DFT results

Y-substituted Al0.67Sc0.33N in the layered hexagonal phase, kept flat, with Y at 8.33% cation-site occupancy, stress-free, one quasi-random Al28Sc16Y4N48 cell by r2SCAN+rVV10 (remark: not checked against measurements) → energy relative to the wurtzite phase 89.3 meV per formula unit
otherwise H-terminated 4H-SiC(000-1) with bilayer steps, reaction PH3(g) → PH2* + H* (dissociative adsorption; PH2 goes to the Si atom and H to the C atom) at an atom of a step's edge and a top atom bonded to it (bare Si and bare C), 2.62 nm² cell by transition-state theory on rev-vdW-DF2//r2SCAN+rVV10 (remark: r2SCAN+rVV10 missed its lab check on barriers) → base-10 logarithm of the per-site rate (s⁻¹, per free site) of barrier crossing from the gas at 1 Torr and 1100 °C 3.3, base-10 logarithm of the per-site rate (s⁻¹, per free site) of barrier crossing from the gas at 1 Torr and 1350 °C 3.3, base-10 logarithm of the per-site rate (s⁻¹, per free site) of barrier crossing from the gas at 1 Torr and 1600 °C 3.3, log10 of the rate coefficient in s⁻¹ for crossing the barrier out of the adsorbed state at 1100 °C 11.5, log10 of the rate coefficient in s⁻¹ for crossing the barrier out of the adsorbed state at 1350 °C 11.8, log10 of the rate coefficient in s⁻¹ for crossing the barrier out of the adsorbed state at 1600 °C 12.0
SiO2 on Si0.75Ge0.25(110) pseudomorphic to Si, Si atom (bonded to 3 O at 1.62 to 1.64 Å and 1 Si at 2.54 Å; 1.4 Å from the defect's centre; 2.2 Å into the amorphous SiO2 from the interface) at an O vacancy (charge 0; 0.9 Å into the amorphous SiO2 from the interface) in a stack by r2SCAN ΔSCF on HSE06 geometries (remark: atoms' shifts narrowly missed their lab check; one small model of the interface; the frozen core made Si's shifts 12% too large in test molecules; includes this model's interface dipole) → Si 2p XPS chemical shift relative to the average binding energy inside defect-free Si0.75Ge0.25 2.89 eV
slab model of the monoclinic HfO2 (111) surface (P21/c, free-standing, 5 cation layers), with 4 H2O taken up on each face per 49 Å² cell by LDA on r2SCAN+rVV10 geometries (remark: not checked against measurements) → ΔE vs. bulk m-phase (P21/c) and free H2O at 0 K -161.8 meV per cation
hydroxylated monoclinic ZrO2(-111), with 4.5 bridging OH per nm², reaction [C6H6N]* + MoCl5 → Cl* + [C6H6N]MoCl4 at a full inhibitor layer of aniline (bound by aniline + OH* → C6H6N* + H2O; 2.3 per nm²), less one molecule per cell,, 1.33 nm² cell by optB88-vdW//r2SCAN+rVV10 (remark: not checked against measurements; in the adsorbed product the ligand only bridges to the surface; other bonds change too) → E(adsorbed products) − E(separated reactants) -2.02 eV
freestanding Hf0.5Zr0.5O2 membrane with (011) faces and 8 cation layers, derived from the polar oIII polymorph (Pca2_1), polar axis c, Hf and Zr in alternate planes, with 3 NH3 taken up on each face per 37 Å² cell by r2SCAN+rVV10 (remark: not checked against measurements) → energy of the parent bulk crystal relative to the bulk monoclinic (P21/c) phase 38.7 meV per cation
unpassivated silicon (100) in the p(2×2) tilted-dimer structure, Ga atom (bonded to 3 C, and to Si of the surface) of intact adsorbed GaEt3, coverage 0.85 per nm² by HSE06 ΔSCF on r2SCAN+rVV10 geometries (remark: not checked against measurements; at best metastable, as a reacted form is lower) → core-level Ga 2p3/2 binding-energy shift (relative to Ga bonded to 3 C in gaseous GaEt3) -2.41 eV
wurtzite AlN with Zn on 18.8% of the cation sites and compensating vacancies on 6.25% of the N sites, stress-free, one quasi-random Al39Zn9N45 cell, lowest unconstrained path found for polarization reversal in 48 formula units by GGA-PBEsol (remark: not checked against measurements) → energy barrier for polarization reversal 74.8 meV per formula unit
rutile TiO2 with 2 Al for Ti and 1 O vacancy in 8 formula units, lowest arrangement found, (110) film at 0% biaxial strain, space group Cm by r2SCAN+rVV10 (remark: not checked against measurements) → total-energy difference (strained minus stress-free cell) 0.0 meV per formula unit, average biaxial stress (+ tensile, − compressive) 0.0 GPa
ScHI2 adsorbed on Al/Sc-terminated Al3Sc(111) by rev-vdW-DF2 → net charge of the adsorbed species by Bader analysis -0.68 e, work-function difference between the surface with and without the adsorbate, one adsorbate per 1.16 nm² 0.07 eV, largest harmonic frequency of the adsorbed species 1113 cm⁻¹
bare Cu(111), reaction Ru(EtCp)2 → C14H17Ru* + H* (by C-H scission; Ru(EtCp)2 = bis(ethylcyclopentadienyl)ruthenium) at a full inhibitor layer of 1-octanethiol (bound by OctSH → C8H17S* + ½ H2; 6.1 per nm²), less one molecule per cell,, 1.48 nm² cell by optB88-vdW//r2SCAN+rVV10 (remark: not checked against measurements; a structure isn't fully relaxed; from a constrained structure, not a true saddle) → ΔE_TS (vs. separated reactants) 3.20 eV, barrier height measured from the adsorbed state 4.08 eV, increase in TS energy caused by the inhibitor, relative to the uninhibited surface, each at its best site 3.03 eV
ferroelectric o-phase (Pca21) Hf0.5Zr0.5O2 (001) layer between two grounded Al (111) contacts, 8 cation planes thick, ordered alloy, fcc Al strained to fit the film, abrupt single-domain model, polarization counted from cubic fluorite by LDA on r2SCAN+rVV10 geometries (remark: not checked against measurements; the electrode is strained by up to 6.9%) → E_⊥ in the film (normal to the film plane, negative if opposing P) 0.2 MV/cm
interstitial O in a stack with an a-HfO2 dielectric and Ru(0001) top and bottom electrodes, 3.5 Å inside the electrode from interface 1, 10.5×10¹³ per cm² by GGA-PBEsol (remark: one site in one model; not checked against measurements) → formation energy at the Fermi energy of the electrode, using the O2 molecule as the chemical potential reference 0.79 eV
gas-phase reaction GaMe2(O2CH) → GaHMe2 + CO2 by PBE0-D3(BJ) (remark: not checked against measurements) → ΔH‡ (298 K), one step 141.5 kJ/mol, ΔS^‡ for one step at 298 K, 1 bar 8 J/(mol K)
reaction Ni(iPr-dad)2(g) + 2 SiH2Cl2(g) → NiSi(s) + SiCl2(g) + 2 CH3CN(g) + 5 C2H2(g) + 2 HCN(g) + 8 H2(g) + 2 HCl(g), iPr-dad: 1,4-diisopropyl-1,4-diazabutadiene by optB88-vdW//rev-vdW-DF2 (remark: this method missed its lab check, putting depositions too far uphill) → electronic energy of reaction 21.54 eV, reaction free energy ΔG(T = 200 °C, p_i = 1 bar for each gas) 7.06 eV, reaction free energy ΔG(T = 300 °C, p_i = 1 bar for each gas) 4.55 eV, reaction free energy ΔG(T = 400 °C, p_i = 1 bar for each gas) 2.02 eV
β-Si3N4(0001) with 6.0 NH2 and 6.0 NH per nm², N atom (in C6H20N4Ta; bonded to 2 C and Ta; one of 3 alike) of the adsorbed product of the step N-Ta(NMe2)4* + NH3 → N-Ta(NH2)(NMe2)3* + HNMe2 (earlier: Ta(NMe2)5 binds at N-H and loses NMe2 as HNMe2), coverage 0.67 per nm² by PBEsol ΔSCF on r2SCAN+rVV10 geometries (remark: its lab check passed, but had no case like this; the product may have lower forms) → BE(N 1s) relative to E_vac of the surface prior to adsorption (single-line experimental calibration) 402.16 eV, N 1s core-level shift with respect to the substrate line 1.61 eV
amorphous multicomponent oxide with In, Ga and Zn cations in a mole ratio of 3:1:1, In atom (neighbours O at 2.02, 2.07, 2.18 and 2.42 Å; nearest metal In at 3.15 Å; 2.07 Å from the defect) with the most spin in its sphere at an O vacancy (charge +1; the missing O was bonded to 4 In; nearest metals In at 1.9 Å, In at 2.1 Å, In at 2.3 Å, In at 2.8 Å and Zn at 3.8 Å) by HSE06 on r2SCAN geometries (remark: a learned potential made the glass; the structure isn't a minimum in HSE06; this form is never the stable one in HSE06) → l = 0 component of the spin population in the atom's PAW augmentation sphere 0.077 electrons, p-projected spin density integrated over the atomic PAW sphere 0.065 electrons, d-projected spin population within the atomic PAW sphere 0.007 electrons
diamond-cubic Ge, Li substitutional (Li_Ge), charge -3, Li relaxed off the site, like an interstitial beside a vacancy, no free-carrier scattering, 1e20 defects/cm³ by PBEsol (partly with r2SCAN force constants) + T-matrix and Boltzmann transport (remark: the same calculation in r2SCAN missed its lab check on dopants that give free carriers; rough, as its electronic state depends on the k-points; the host's gap nearly or wholly closes in this functional; rough, as a distortion around the defect is nearly unstable; the force constants are rough; sensitive to a small gap between the defect's levels) → avg. phonon-defect scattering rate (ΔIFC only, f = 0.5 THz) 0.50 ns⁻¹, avg. phonon-defect scattering rate (ΔIFC only, f = 1 THz) 20 ns⁻¹, avg. phonon-defect scattering rate (ΔIFC only, f = 1.5 THz) 120 ns⁻¹, avg. phonon-defect scattering rate (ΔIFC only, f = 2 THz) 100 ns⁻¹, avg. phonon-defect scattering rate (ΔIFC only, f = 3 THz) 110 ns⁻¹, avg. phonon-defect scattering rate (ΔIFC only, f = 4 THz) 150 ns⁻¹
bare RuAl (110) substrate, F atom (bonded to Al and Ru of the surface) of reacted CF (split into C (on Al and Ru) and F (on Al and Ru)), coverage 1.00 per nm² by r2SCAN on r2SCAN+rVV10 geometries (remark: other products may be lower) → ground-state q_Bader(F) -0.83 e, final-state Bader charge of F, including the core-hole charge -0.10 e, adsorbate's uptake of Bader electrons in response to core ionisation (overstates the charge transfer) 0.34
SiOCH, modeled as methylated amorphous SiO2 with 2.8 Si-CH3 and 1.4 OH per nm², reaction C-H* + RuO4 → C-(RuO4·H)* at a full inhibitor layer of butyltrihydroxysilane (bound by Si(nBu)(OH)3 → SiC4H11O3* + H*; 2.8 per nm²), 1.45 nm² cell by r2SCAN+rVV10 (remark: not checked against measurements; one patch of a glass that a learned potential made; the slab may have a lower form) → E(adsorbed products) − E(separated reactants) -0.85 eV
zinc indium gallium oxide ZnInGaO4 [R3m], substitutional B impurity at the In site (B_In) by r2SCAN with HSE06 band edges (remark: the carriers may be the host's own; a charge may not be stable; the host's gap may be too narrow; the carriers probably lie mostly on the host's atoms) → ε(0/+2) − E_v 0.64 eV, E_c − ε(0/+2) 2.38 eV
5-layer stack of MoS2 in AbA BcB CbC BaB AbA stacking, sites lettered from the bottom, anions in capitals by rev-vdW-DF2 with spin-orbit coupling (remark: not checked against measurements) → mean on-site electrostatic potential of layer 2 with respect to that of layer 1 (layers labeled from the bottom) -53.0 mV, mean on-site electrostatic potential of layer 3 with respect to that of layer 2 (layers labeled from the bottom) -1.2 mV, mean on-site electrostatic potential of layer 4 with respect to that of layer 3 (layers labeled from the bottom) -61.8 mV, mean on-site electrostatic potential of layer 5 with respect to that of layer 4 (layers labeled from the bottom) -10.2 mV
the gas-phase dissociative ionization e⁻ + ZnH(SiH3) → ZnH + SiH3⁺ + 2 e⁻ by B2GP-PLYP-D3(BJ)//ωB97X-D3(BJ) (remark: not checked against measurements) → thermodynamic threshold energy at 0 K 10.91 eV
glassy Al2SiO5, reaction Si-O + H2O → Si-OH + H-O of one molecule with one Si-O bond, at one 1.6 Å bond picked as typical, with the attacked Si bonded to 4 O, and the leaving O to 2 Si at an angle of 137° to the bond by r2SCAN+rVV10 (remark: a learned potential made the glass; other bonds change too; rough, as the saddle's unstable mode wasn't resolved; the attacked bond doesn't fully break; a higher saddle may lie on the way) → ZPE(TS) − ZPE(free gas) − ZPE(empty glass) 0.12 eV